DFT (r2SCAN) gives hexagonal Al2CaGe2Zn2 in P-6m2 a phonon-limited resistivity along the most conductive direction at room temperature of 15.75 μΩ·cm.